Computed values

crystal; case; method; result
ZB ZnO containing titanium dopants on 4.17% of cation sites and compensating cation vacancies at a site fraction of 4.17%; fully relaxed Zn₄₄Ti₂O₄₈ supercell, one special quasi-random structure; r2SCAN+rVV10; "average Bader charge of Ti 2.20 e; average Bader charge of Zn 1.28 e; average Bader charge of O -1.27 e"
Hf₀.₅Zr₀.₅O₂:Ti (Pca2₁, Ti on 12.5% of cation sites); film orientation (111), +2% biaxial strain, Hf₁₄Zr₁₄Ti₄O₆₄ simulation cell, one quasi-random structure; r2SCAN+rVV10; "average Bader charge of Ti 2.36 e; average Bader charge of Hf 2.73 e; average Bader charge of Zr 2.69 e; average Bader charge of O -1.33 e"